DFT results

Compound & Space group & System & Theory & Ionization energy [eV] \\
\hline
orthorhombic Cu2SiS3 & Cmc21, #36 & (110) face, film 5.4 angstroms in thickness & r2SCAN meta-GGA & 5.51 \\